Simulation summary

A Si atom (bonded to 3 O at 1.61 to 1.67 Å and 1 C at 1.85 Å; 0.9 Å into the amorphous SiO2 from the interface at the C face (000-1) of 4H-SiC) in a stack of SiO2 on the polar faces of 4H-SiC (model 4) was studied in hybrid DFT (HSE06) (remark: one small model of the interface), where its ground-state Si partial charge from intrinsic atomic orbitals equals 1.64 e.
A Si atom (bonded to 1 N at 1.63 Å and 3 O at 1.64 to 1.67 Å; 1.6 Å from the defect's centre; 2.2 Å into the amorphous SiO2 from the interface) at an N dangling bond (backed by two Si) (charge -1; 1.8 Å into the amorphous SiO2 from the interface) in a stack of nitrided SiO<sub>2</sub>/Si(001) was studied in hybrid DFT (HSE06) (remark: one small model of the interface), where its ground-state Si partial charge from intrinsic atomic orbitals equals 1.68 e.